Simulation summary

## aluminum-doped 4H-SiC with a doping concentration of 10^18.25 cm⁻³, annealed at 1200 °C after growth at 1300 °C, an anion share of 1 and a hydrogen pressure of 10^−1 bar
VASP (PBEsol) results
remark: hydrogen from H2 or its compound with the anion, whichever gives it the lower chemical potential; an upper limit
decimal logarithm of the compensation charge density in cm⁻³: 12

## 10^18.6 cm⁻³ Na-doped SnS from growth at 400 °C and anion share 0.9
VASP (PBEsol with hybrid band edges) results
remark: an upper limit
decimal logarithm of the compensation charge density in cm⁻³: 12

## GaAs, doped with 10^18.3 cm⁻³ Be, grown at 600 °C with anion share 0.5
Our DFT code (r2SCAN) results
remark: an upper limit
decimal logarithm of the compensation charge density in cm⁻³: 12

## 10^18.8 cm⁻³ Na-doped SnSe from growth at 300 °C and anion share 1
Our DFT code (r2SCAN) results
remark: an upper limit
decimal logarithm of the compensation charge density in cm⁻³: 12

## germanium alloyed with 10% silicon and grown at 900 °C with 10^18.7 gallium atoms per cubic centimeter
VASP (PBEsol) results
remark: an upper limit
decimal logarithm of the compensation charge density in cm⁻³: 12

## 10^15.7 cm⁻³ Nb-doped WS2 from growth at 775 °C and anion share 0.6
VASP (PBEsol with hybrid band edges) results
remark: an upper limit
decimal logarithm of the compensation charge density in cm⁻³: 12

## crystal of WSe2 with niobium doping of 10^17.1 per cm³, thermally annealed at 425 °C following 600 °C growth at anion share 0.3 under hydrogen at 10^−3.5 bar
VASP (PBEsol with hybrid band edges) results
remark: an upper limit
decimal logarithm of the compensation charge density in cm⁻³: 12

## doped diamond (C) sample (dopant Be, dopant density 10^18.4/cm³, growth temp. 1700 °C)
VASP (PBEsol) results
remark: an upper limit
decimal logarithm of the compensation charge density in cm⁻³: 12

## 10^18 cm⁻³ N-doped Cu2O from growth at 450 °C and anion share 0.4
Our DFT code (r2SCAN) results
remark: an upper limit
decimal logarithm of the compensation charge density in cm⁻³: 12

## CdTe with 20% ZnTe, doped with 10^17.6 cm⁻³ As, grown at 520 °C with anion share 0.2
Our DFT code (r2SCAN) results
remark: an upper limit
decimal logarithm of the compensation charge density in cm⁻³: 12

## gallium-doped germanium with a dopant concentration of 10^20.35 cm⁻³, grown at 450 °C under a hydrogen partial pressure of 10^−3.5 bar
Our DFT code (r2SCAN) results
remark: an upper limit
decimal logarithm of the compensation charge density in cm⁻³: 12

## BAs, doped with 10^19 cm⁻³ Be, grown at 900 °C with anion share 0 and 10^−1 bar of hydrogen, annealed at 600 °C
VASP (PBEsol) results
remark: an upper limit
decimal logarithm of the compensation charge density in cm⁻³: 12